Calculated properties

Crystal & Symmetry & System & Theory & Remark & Result \\
\hline
gaseous Co(CO)(NO)(CNMe) & - & name: carbonyl(methyl isocyanide)(nitrosyl)cobalt & PBE0-D3(BJ)//ωB97X-D3(BJ) & not checked against measurements & vertical electron affinity 0.53 eV \\
Zr on Al's site near the interface of amorphous ZrO2 on amorphous Al2O3 & - & 0.8 Å into the amorphous Al2O3 from interface 1, at a site bonded to 5 O, Fermi level at the VBM of amorphous ZrO2, against hcp Zr and fcc Al & HSE & one site in one model; includes a wider rearrangement of the stack; not converged with the cell's size; a hybrid's energy for a metal is a doubtful reference; not checked against measurements & E$_{f}$ (q = +1) -3.58 eV; E$_{f}$ (q = 0) 0.71 eV; E$_{f}$ (q = -1) 5.13 eV \\
the aqueous cleavage of the Sn-O bond of SnF3-OSi(OH)3 (a cluster model of a silicate of Sn) by HF2⁻ & - & 3 further explicit waters, etchant at 1 mol/L, a path on which the metal first binds the new group & ωB97M-V/SMD//B3LYP-D4 & this method missed its lab check; includes the metal's uptake of water; the metal may hold too few waters; forms with a further bridge, which can be much lower, were left out & electronic energy of the pre-reaction complex with respect to the separated reactants -217.1 kJ mol⁻¹; ΔE$_{elec}$ of TS1 (Sn-F formation) vs. separated reactants -169.6 kJ mol⁻¹; ΔE$_{elec}$(separated reactants → IM1, bond unbroken, new metal-bound group other than H2O) -234.9 kJ mol⁻¹; TS2 electronic energy relative to separated reactants (Sn-F bond forming, H transfer) -176.3 kJ mol⁻¹; second-intermediate electronic energy (bond not yet cleaved, incoming non-water group coordinated to the metal, zero at infinitely separated reactants) -252.8 kJ mol⁻¹; ΔE(TS3) vs. separated reactants (2 H transfers) -241.8 kJ mol⁻¹ \\
α-cristobalite SiO$_{2}$(101) surface with 4.9 single silanol groups per nm² & - & loss peak (mostly the antisymmetric Si-O stretch of O bonded to two Si) in the infrared difference spectrum (after less before, reacting groups only, field normal to the surface, 20 cm-1 line width) of the step O-SiMe3* + Sn(NMe2)4 → O-Sn(NMe2)3* + SiMe3(NMe2) (earlier: SiMe3(NMe2) binds at O-H and loses NMe2 as HNMe2), 1.6 nm² surface cell & r2SCAN+rVV10 & such values missed their lab check in r2SCAN+rVV10; the product may have lower forms & harmonic wavenumber 1087 cm-1 \\
CH$_{3}$CH(CH$_{3}$)CH$_{3}$(a) → CH$_{3}$C(CH$_{3}$)CH$_{3}$(a) + H(a) on the Al-terminated (100) face of NiAl & - & - & r2SCAN+rVV10//rev-vdW-DF2 & the same calculation in rev-vdW-DF2 missed its lab check & reaction barrier measured from the adsorbed reactant 1.28 eV; E$_{TS}$ − E(gas-phase reactant) 0.90 eV \\
an O vacancy with added 2 H near the interface of amorphous ZrO2 on amorphous SiO2 & - & 0.3 Å into the amorphous ZrO2 from interface 1 & HISS & one site in one model; shallow levels aren't counted; the passivant doesn't stay bonded at the defect; a nearby site is lower; a lower state of another sort isn't counted & equilibrium charge state for E$_{F}$ = E$_{VBM}$ of a-ZrO$_{2}$ 4 e; equilibrium charge state at E$_{F}$ = E$_{C}$ in a-ZrO$_{2}$ -2 e \\
4H-CSi & - & defect pair of a C antisite on the Si site and Mg replacing Si, 4H polytype, charge -1, spin 1/2, on the quasi-cubic site of Si and the quasi-cubic site of Si, about C1 symmetry, nucleus: Si with 4 C at 1.87 to 1.92 Å, 4.29 Å from the atom with the most spin & DD-PBE0 on HSE06 geometries & the isotropic part lacks core polarization & isotropic part of the ²⁹Si hyperfine tensor -4.44 MHz; anisotropic ²⁹Si hyperfine constant b (A∥ = a + 2b) -3.43 MHz \\
Rh & Fm-3m & randomly placed Zn atoms on Rh sites, 2.9 per 100 lattice sites & GGA-PBEsol & - & typical spacing from one zinc atom to the closest other zinc atom 4.15 Å; typical separation of Zn from its nearest Rh neighbour 2.66 Å; typical spacing from one rhodium atom to the closest other rhodium atom 2.66 Å \\
clean Sc$_{2}$O$_{3}$(111) surface of the bixbyite phase & - & ligand transfer O* + SOCl2 → O-SOCl* + Cl*, which hands Cl to a top Sc atom (originally bonded to 5 O), 1.67 nm² supercell & RPBE//r2SCAN+rVV10 & not checked against measurements; the ligand ends on another atom & activation energy from the adsorbed state 0.68 eV; energy of the transition state relative to the isolated reactants 0.62 eV; activation energy of the reverse reaction 2.41 eV \\
F-43m ZnTe host with bromine incorporated at 3.12% of the tellurium lattice positions (5.6×10²⁰ cm⁻³) & - & without spin-orbit coupling, r2SCAN+rVV10 cell size and shape kept as before doping, periodically spaced neutral dopants & LAK on r2SCAN geometries & not checked against measurements; the Fermi level is uncertain; the sampled k-points may miss some valleys & penetration of the Fermi level into the conduction band 0.669 eV \\
one additional O atom incorporated in an amorphous TiB$_{2}$ matrix & - & one cell, migration-limiting saddle on the easiest endless route, neighbours B 1.45 Å, Ti 1.95 Å, Ti 2.06 Å, Ti 2.43 Å, zero-point energy not included & RPBE on rescaled r2SCAN geometries & not checked against measurements; the glass itself settled at a saddle, which makes this unsure; an unconverged hop may be higher; a lower path may have been missed; for H in metallic glasses such barriers are mostly above the measured ones; a learned potential made the glass & permeation activation energy (per atom, referenced to gas-phase triplet O$_{2}$) 1.00 eV \\
reaction SiH3CH3* → CH3* + SiH3* on Ru/Si-terminated CsCl-type RuSi(110) precovered with 7.2 Cl per nm² & - & supercell area of 0.97 nm² & harmonic transition-state theory on optB88-vdW//rev-vdW-DF2 & the same calculation in rev-vdW-DF2 missed its lab check on clean surfaces' barriers; the surface itself rearranges; the layer rearranges into a higher form than its reference, and a lower one may exist; the barrier may be too high, as the path starts above the reactants' lowest state & log10 k$_{b}$ (s⁻¹ per site, unit coverages) at 300 °C 2.8 \\
zinc blende Al0.67Sc0.33N with Si on 2.08% of the cation sites and C on 2.08% of the anion sites & - & stress-free, one quasi-random Al31Sc16SiCN47 cell & r2SCAN+rVV10 & - & mean Bader net atomic charge on aluminum 2.48 e; mean Bader net atomic charge on scandium 1.87 e; mean Bader net atomic charge on silicon 3.04 e; mean Bader net atomic charge on nitrogen -2.27 e; mean Bader net atomic charge on carbon -2.98 e \\
protolysis of Zr(N(CH$_{3}$)$_{2}$)4 by HCOOH in the gas phase, giving Zr(N(CH$_{3}$)$_{2}$)3(HCOO) and HN(CH$_{3}$)$_{2}$ & - & - & ωB97X-D3(BJ) & - & length of the reacting Zr–N bond in the first reactant 2.05 Å; Zr-N Mayer BO (reacting bond, reactant 1) 0.90; net charge on the Zr atom in reactant 1 by Hirshfeld partitioning 0.67 e; bond distance d(H–O) (reactant 2, reacting bond) 0.97 Å; MBO(H–O) for the reacting bond in the second reactant 0.95 \\
Cu & Fm-3m & randomly placed Pd atoms on Cu sites, 25.0 per 100 lattice sites & GGA-PBEsol & - & Fermi-level DOS per atom 0.34 states/(eV atom) \\
cubic MgO & Fm-3m, no. 225 & defect pair of Ti replacing Mg and a missing O atom, charge +1, spin 1/2, about C2v symmetry, nucleus: Ti with 5 O at 2.01 to 2.13 Å, part of the defect and with the most spin & HSE & not checked against measurements & ⁴⁷Ti QCC 21.7 MHz; EFG asymmetry parameter η 0.59 \\